formula  case  theory  remark  activation barrier with respect to the separately adsorbed reactants [eV]
step in which adsorbed CCH₂CHCCCHCHC and adsorbed O react to give adsorbed CCHCHCCCHCHC and adsorbed OH on Ir(100)  -  r2SCAN+rVV10//rev-vdW-DF2  the same calculation in rev-vdW-DF2 missed its lab check; a much lower path may exist  1.56
Langmuir–Hinshelwood step Rh(CH₂CHCH₂)(CO)₂* + O* → Rh(CO)₂* + CH₂CH(CH₂)O* on the (211) surface of Rh precovered with 7.5 O per nm²  periodic surface cell of 1.07 square nanometres  rev-vdW-DF2  this method missed its lab check on clean surfaces' barriers; the layer rearranges into a higher form than its reference, and a lower one may exist; the barrier may be too low, as DFT didn't follow the whole path; DFT didn't follow the whole path  1.62
reaction MoCp(CO)2(NO)* + O* → MoCp(CO)(NO)* + CO2* on Mo(110) precovered with 4.6 O per nm²  periodic surface cell of 1.75 square nanometres  optB88-vdW//rev-vdW-DF2  the same calculation in rev-vdW-DF2 missed its lab check on clean surfaces' barriers; the barrier may be too high, as the path starts above the reactants' lowest state  3.10
reaction Hf(CH3O)(MeCp)2(CH3)* + H* → Hf(MeCp)2(CH3)* + CH3OH* on Si-terminated HfSi(210) (axes b < c < a)  -  optB88-vdW//rev-vdW-DF2  the same calculation in rev-vdW-DF2 missed its lab check  1.78
reaction Ru(C2H5)Cp(CO)2* + H* → RuCp(CO)2* + C2H6* on Ru(10-11)  -  rev-vdW-DF2  this method missed its lab check; the barrier may be far too high, as the path may not begin at the reactant's lowest pose  1.75
elementary step cyclo[C(CH₂O)CHCHCHCH]* + O* -> cyclo[C(CHO)CHCHCHCH]* + OH* on the Pt(111) surface  -  optB88-vdW//rev-vdW-DF2  the same calculation in rev-vdW-DF2 missed its lab check  1.20
reaction Ni(Me-amd)2* + H* → Ni(Me-amd)* + HMe-amd* on Al-terminated Ni2Al3(10-11)  HMe-amd: N,N'-dimethylacetamidine, Me-amd: N,N'-dimethylacetamidinate  rev-vdW-DF2  this method missed its lab check; the saddle is only one stage's, and another may be higher; a lower path, on which other bonds change too, may exist; the barrier may be far too high, as the path may not begin at the reactant's lowest pose; DFT didn't follow the whole path  1.47
surface step RuCl₄* + AlCl₂* → AlCl₃* + RuCl₃* on the Al/Ru-terminated (110) face of RuAl  -  RPBE//rev-vdW-DF2  close to its periodic image, so may depend on the cell's size; the saddle is only one stage's, and another may be higher; DFT didn't follow the whole path  0.97